magnesia, copper interstitial (Cu_i), net charge +1 e by HSE06 (partly with r²SCAN force constants) + T-matrix (remark: not checked against measurements; the defect's scattering is probably a little low; a weak resonance can come from the cell's size; rough, as an atom is too loosely held to be harmonic) → resonant phonon-scattering frequency 1.6 THz
zinc-blende Ge0.5Si0.5, yttrium at the silicon position (Y_Si), off-center yttrium in the +1 charge state, ordered host model by HSE06 (partly with r²SCAN force constants) + T-matrix (remark: not checked against measurements; rough, as its electronic state depends on the k-points; the real, disordered material conducts heat much less well) → resonant phonon-scattering frequency 1.3 THz
germanium, substitutional phosphorus (P_Ge), net charge +1 e by HSE06 (partly with r²SCAN force constants) + T-matrix (remark: not checked against measurements) → resonant phonon-scattering frequency 3.7 THz
zinc-blende GaP [F-43m], Na on Ga's site, charge -2 by HSE06 (partly with r²SCAN force constants) + T-matrix (remark: not checked against measurements; the defect's scattering is probably a little low; a weak resonance can come from the cell's size) → resonant phonon-scattering frequency 2.1 THz
4H-SiC [P63mc], Ir on Si's site, 4H polytype, hexagonal (h) Si site, charge +1 by r²SCAN + T-matrix (remark: not checked against measurements; the defect's scattering is probably a little low; a weak resonance can come from the cell's size) → resonant phonon-scattering frequency 3.5 THz
silicon, substitutional scandium (Sc_Si), q = +1, with off-site relaxation of the scandium atom by HSE06 (partly with r²SCAN force constants) + T-matrix (remark: not checked against measurements; rough, as its electronic state depends on the k-points; rough, as it relaxed to another structure than r2SCAN's; that move may be an artifact of one k-point; rough, as its distortion may be an artifact of one k-point) → resonant phonon-scattering frequency 2.0 THz
zinc-blende aluminium phosphide, germanium at the phosphorus position (Ge_P), net charge -1 e by HSE06 (partly with r²SCAN force constants) + T-matrix (remark: not checked against measurements; the defect's scattering is probably a little low; a weak resonance can come from the cell's size) → resonant phonon-scattering frequency 3.0 THz
zinc-blende GaAs [F-43m], vacancy on As's site, charge +1 by PBEsol (partly with r²SCAN force constants) + T-matrix (remark: not checked against measurements; the defect's scattering is probably a little low; a weak resonance can come from the cell's size; a lower structure may have been missed; this charge state may not be the stable one) → resonant phonon-scattering frequency 1.3 THz